Simulation summary

PBEsol predicts that Mg5Li (space group P-62m) has a ρ(300 K) of 6.2 uOhm cm.

r²SCAN gives In2Pd2Sc (space group P-3m1) a ρ(300 K) of 9.8 uOhm cm.

r²SCAN predicts that CaPt3Y2 (space group P4/mmm) (at the lattice parameters of CaSc2Pt3) has a ρ(300 K) of 6.5 uOhm cm.

r²SCAN predicts that B4Mo2Sc (space group Immm) has a ρ(300 K) of 18.5 uOhm cm.

PBEsol gives La3AuAl3Si2 (space group P-62m) a ρ(300 K) of 121.9 uOhm cm.

r²SCAN gives SrTaIr2Al (space group I-4m2) a ρ(300 K) of 45.4 uOhm cm.

r²SCAN predicts that Mg3Ir2RhSn3 (space group P-62m) has a ρ(300 K) of 23.2 uOhm cm.

r²SCAN gives AgSnZr2 (space group I4/mmm) a ρ(300 K) of 38.2 uOhm cm.

r²SCAN predicts that HfSiW (space group Ima2) has a ρ(300 K) of 44.5 uOhm cm.

r²SCAN predicts that LaNiGa (space group C2/m) has a ρ(300 K) of 53.2 uOhm cm.

PBEsol predicts that C4Ta2VW (space group Amm2) has a ρ(300 K) of 64.5 uOhm cm.

r²SCAN predicts that GeZr (space group P6_3/mmc) has a ρ(300 K) of 25.9 uOhm cm. Experiment gives GeZr (Pnma) a resistivity of 61.8 μΩ cm (298 K).